Simulation summary

A neutral C vacancy (next to 3 Ge and 1 Si) in GeSi2C3 (P3m1) (24-atom cell) was studied in r2SCAN+D3(BJ), where its theoretical occupied-unoccupied gap equals 0.000 eV.
The (001) surface of GeSiO4 (P21) (7.0 Å film) was studied in MACE-MPA-0 (machine-learned potential), where its surface energy γ equals 1.4 J/m².
Within SevenNet-0 (machine-learned potential), a neutral Zn antisite on the Au site in B2 ZnAu (Pm-3m) (32-atom cell, Au-rich) is found to have a formation enthalpy of 0.8 eV.
Within rev-vdW-DF2, a 2D slab of MgIn2Se4 (R-3m) (2 layers) is found to have an ionization energy of 5.5 eV.